{"compound": "aniline adsorbed on Si(111), with one F on each top Si atom", "system": "molecular adsorption, coverage 0.87 nm⁻²", "method": "HSE06-D3//r²SCAN+rVV10", "remark": "not checked against measurements; the gap nearly closes, so it's sensitive to the cell and method; an idealized termination", "adsorption energy (negative if bound) [eV]": -0.38}
{"compound": "adsorbed AlH2(Me-amd) on copper (111)", "system": "Me-amd: N,N'-dimethylacetamidinate", "method": "optB88-vdW//rev-vdW-DF2", "remark": "the same calculation in rev-vdW-DF2 missed its lab check; some starts fell apart, so it may be short-lived", "adsorption energy E_ads (negative = bound) [eV]": -1.18, "energy of formation from Al(s), CH4(g), NH3(g) and H2(g) [eV]": 2.65}
{"compound": "adsorbed Zn(C2H5)2 on Mo(110) with preadsorbed Br at 5.3 atoms/nm²", "system": "surface cell area 1.12 nm²", "method": "RPBE//rev-vdW-DF2", "remark": "the same calculation in rev-vdW-DF2 missed its lab check on clean surfaces; the layer rearranges into a higher form than its reference, and a lower one may exist", "adsorption energy E_ads (negative = bound) [eV]": 0.57}
{"compound": "SiH2I2 adsorbed on Si-terminated NiSi2(111) precovered with 7.8 Cl per nm²", "system": "1.15 nm² cell", "method": "RPBE//rev-vdW-DF2", "remark": "the same calculation in rev-vdW-DF2 missed its lab check on clean surfaces", "adsorption energy E_ads (negative = bound) [eV]": 0.16, "ΔΔE_ads vs. clean surface (positive = weaker binding) [eV]": -0.09}
{"compound": "SF6 adsorbed on the clean β-Si3N4(0001) surface", "system": "molecular adsorption, coverage 0.67 nm⁻²", "method": "rev-vdW-DF2//r²SCAN+rVV10", "remark": "not checked against measurements; the surface is metastable, as it has a lower form; at best metastable, as a reacted form is lower in r2SCAN+rVV10", "adsorption energy (negative if bound) [eV]": -0.27}
{"compound": "WF6 on the rutile GeO2 (110) surface, bare", "system": "molecular adsorption, coverage 0.93 nm⁻²", "method": "RPBE-D3//r²SCAN+rVV10", "remark": "not checked against measurements; partly dissociated, with a bond stretched by over 18%; depends on the slab's thickness", "adsorption energy (negative if bound) [eV]": -0.18}
{"compound": "Ti(CH3)Cl3 adsorbed on Al-terminated Al3Ti(110) precovered with 17.1 Al per nm²", "system": "1.4 nm² cell", "method": "r²SCAN+rVV10//rev-vdW-DF2", "remark": "the same calculation in rev-vdW-DF2 missed its lab check on clean surfaces", "adsorption energy E_ads (negative = bound) [eV]": -0.43}
{"compound": "AlEt3 adsorbed on hydroxylated bixbyite In2O3(111), with 3.4 bridging OH per nm²", "system": "molecular adsorption, coverage 0.56 nm⁻²", "method": "ωB97M-V//r²SCAN+rVV10", "remark": "not checked against measurements; counts from the monomer, though the vapour can be largely dimers; at best metastable, as a reacted form is lower in r2SCAN+rVV10", "adsorption energy (negative if bound) [eV]": -2.32}
{"compound": "SiH3(NMe2) adsorbed on GaAs(100)-(2×2), ending in As dimers with one H each", "system": "coverage 0.78 per nm², intact", "method": "rev-vdW-DF2//r²SCAN+rVV10", "remark": "not checked against measurements", "adsorption energy (negative if bound) [eV]": -0.41}
{"compound": "Hf(NMe2)4 adsorbed on bare InAs(110)", "system": "coverage 0.64 per nm², intact", "method": "rev-vdW-DF2//r²SCAN+rVV10", "remark": "the same calculation in r2SCAN+rVV10 missed its lab check", "adsorption energy (negative if bound) [eV]": -1.38}
{"compound": "adsorbed CF3CHO on Ir(111) with preadsorbed I at 2.9 atoms/nm²", "system": "surface cell area 1.03 nm²", "method": "optB88-vdW//rev-vdW-DF2", "remark": "the same calculation in rev-vdW-DF2 missed its lab check on clean surfaces", "adsorption energy E_ads (negative = bound) [eV]": -1.26, "ΔΔE_ads vs. clean surface (positive = weaker binding) [eV]": -0.11}
{"compound": "TiBr4 adsorbed on Al-terminated γ-TiAl(110) precovered with 8.8 CH3 per nm²", "system": "surface cell area 1.37 nm²", "method": "optB88-vdW//rev-vdW-DF2", "remark": "the same calculation in rev-vdW-DF2 missed its lab check on clean surfaces; the surface itself rearranges; the layer rearranges into a lower form than its reference; the search may have missed a lower arrangement of the layer; may include a further rebuilding of the surface; the layer is metastable", "adsorption energy E_ads (negative = bound) [eV]": -0.83}
{"compound": "adsorbed atomic N on an unpassivated amorphous HfO2 surface", "system": "0.84 adsorbates per nm²", "method": "rev-vdW-DF2//r²SCAN+rVV10", "remark": "not checked against measurements; one small patch, and a learned potential made the glass; a bond of the surface opens", "adsorption energy (negative if bound) [eV]": -2.30, "ΔE_ads relative to ½ N2(g) [eV]": 2.86}
{"compound": "SiMe2(NMe2)2 adsorbed on α-cristobalite SiO2(101) with 4.9 F per nm²", "system": "coverage 0.61 per nm², intact", "method": "RPBE-D3//r²SCAN+rVV10", "remark": "not checked against measurements", "adsorption energy (negative if bound) [eV]": -0.39}
{"compound": "HNMe2 adsorbed on bare tetragonal SrTiO3(001), SrO-ended", "system": "coverage 0.83 per nm², intact", "method": "ωB97M-V//r²SCAN+rVV10", "remark": "the real surface's reconstruction is left out", "adsorption energy (negative if bound) [eV]": -0.85}
{"compound": "CH3 on CO/Rh(211) at a precoverage of 9.4 CO/nm²", "system": "surface cell area 1.07 nm²", "method": "rev-vdW-DF2", "remark": "this method missed its lab check on clean surfaces; the layer rearranges into a higher form than its reference, and a lower one may exist", "adsorption energy E_ads (negative = bound) [eV]": -1.67, "ΔΔE_ads vs. clean surface (positive = weaker binding) [eV]": 0.76}
{"compound": "H2O adsorbed on Si-terminated IrSi(011) (axes b < a < c) precovered with 5.1 OH per nm²", "system": "1.57 nm² cell", "method": "RPBE//rev-vdW-DF2", "remark": "the same calculation in rev-vdW-DF2 missed its lab check on clean surfaces", "adsorption energy E_ads (negative = bound) [eV]": -0.19}
{"compound": "HfF4/HfN(100) with mixed Hf/N termination", "method": "RPBE//rev-vdW-DF2", "remark": "the same calculation in rev-vdW-DF2 missed its lab check", "adsorption energy E_ads (negative = bound) [eV]": -2.07, "reaction energy of formation from solid hafnium, gaseous HF and gaseous H2 [eV]": -8.52}
{"compound": "Si2Cl6 on fluorinated anatase-phase TiO2(101) with terminal and bridging F densities of 5.2 and 5.2 nm⁻²", "system": "molecular adsorption, coverage 0.86 nm⁻²", "method": "r²SCAN+rVV10", "remark": "not checked against measurements", "adsorption energy (negative if bound) [eV]": -0.50}
{"compound": "N2H4 on the COD-covered Ru(0001) surface (1.3 COD nm⁻²)", "system": "1.59 nm² cell, cod: 1,5-cyclooctadiene", "method": "optB88-vdW//rev-vdW-DF2", "remark": "the same calculation in rev-vdW-DF2 missed its lab check on clean surfaces", "adsorption energy E_ads (negative = bound) [eV]": -1.21}
{"compound": "GaEt3 adsorbed on Ge(100)-(2×1), with one OH and one H on each dimer, and every OH on the same side of the row", "system": "coverage 0.78 per nm², intact", "method": "RPBE-D3//r²SCAN+rVV10", "remark": "not checked against measurements; at best metastable, as a reacted form is lower in r2SCAN+rVV10", "adsorption energy (negative if bound) [eV]": -0.91}
{"compound": "adsorbed MeCpPtMe3 on an adsorbate-free Ta(110) surface", "system": "molecular adsorption, coverage 0.81 nm⁻²", "method": "vdW-DF2", "remark": "the same calculation in r2SCAN+rVV10 missed its lab check; partly dissociated, with a bond stretched by over 18%; at best metastable, as a reacted form is lower in r2SCAN+rVV10", "adsorption energy (negative if bound) [eV]": -1.44}
{"compound": "CO2 surface species on a Ni2Al3(10-11) slab with aluminum termination", "method": "r²SCAN+rVV10//rev-vdW-DF2", "remark": "the same calculation in rev-vdW-DF2 missed its lab check", "adsorption energy E_ads (negative = bound) [eV]": -2.06, "energy of formation from H2O(g), CH4(g) and H2(g) [eV]": 0.27}
{"compound": "ScCp3 adsorbed on Al/Sc-terminated Al3Sc(111) precovered with 2.5 CH3CH(CH2)CH3 per nm²", "system": "2.03 nm² cell", "method": "rev-vdW-DF2", "remark": "this method missed its lab check on clean surfaces", "adsorption energy E_ads (negative = bound) [eV]": -1.54, "ΔΔE_ads vs. clean surface (positive = weaker binding) [eV]": -0.07}